Calculated properties

1. Sn2Ge2SSe3 [I4/mmm], under 4 GPa: r²SCAN reflectance at 589 nm 62.97 %, refractive index at 589 nm 4.876, extinction coefficient at 589 nm 4.260, refractive index at 193 nm 0.936, extinction coefficient at 193 nm 1.673
2. Mg2Y3 [P4/mmm], under 4.5 GPa: optPBE-vdW reflectance at 589 nm 56.41 %, refractive index at 589 nm 2.852, extinction coefficient at 589 nm 3.367, extinction coefficient at 193 nm 1.868
3. V2MoC2 [Cmc21], on the lattice of V2CrC2: r²SCAN reflectance at 589 nm 58.05 %, refractive index at 589 nm 3.285, extinction coefficient at 589 nm 3.600, refractive index at 193 nm 2.340, extinction coefficient at 193 nm 2.316
4. CuAl2-type FeGe2, -1.5% strain applied along the [001] axis: GGA-PBEsol reflectance at 589 nm 50.45 %, refractive index at 589 nm 3.798, extinction coefficient at 589 nm 2.764, refractive index at 193 nm 1.216, extinction coefficient at 193 nm 3.103
5. IrGe [Pnma], under 3 GPa: GGA-PBEsol reflectance at 589 nm 43.67 %, refractive index at 589 nm 3.533, extinction coefficient at 589 nm 2.130, refractive index at 193 nm 2.386, extinction coefficient at 193 nm 2.571
6. Ga3AlNAs3 [R3m]: MVS reflectance at 589 nm 24.65 %, refractive index at 589 nm 2.955, extinction coefficient at 589 nm 0.209, refractive index at 193 nm 1.890, extinction coefficient at 193 nm 2.471
7. Ca2InGaN2 [P4mm]: r²SCAN reflectance at 589 nm 23.16 %, refractive index at 589 nm 2.112, extinction coefficient at 589 nm 1.145, refractive index at 193 nm 1.286, extinction coefficient at 193 nm 1.636
8. CaCoNiGa2 [P42/mmc], constrained to the CaCoNiSi2 lattice: r²SCAN reflectance at 589 nm 54.33 %, refractive index at 589 nm 2.500, extinction coefficient at 589 nm 3.106, refractive index at 193 nm 1.632, extinction coefficient at 193 nm 1.438